At the r2SCAN meta-GGA level, Si_Ge in Ba5Ge2Bi in Fmmm (1 in 8) shows an a-axis lattice constant of 12.57 angstrom, a unit cell dimension b of 12.54 angstrom, a unit-cell parameter c of 16.30 angstrom, a d_avg (doped site to nearest atom) of 2.673 angstrom and a change in average atomic volume of -0.147 %.